InRb6P3S14 [C2/c], bromine substitutional on sulfur, at (0.07, 0.05, 0.35), Wyckoff 8f, defect E_form minimized over allowed chemical potentials by r2SCAN+rVV10 with HSE06 band edges => midgap formation energy 1.56 eV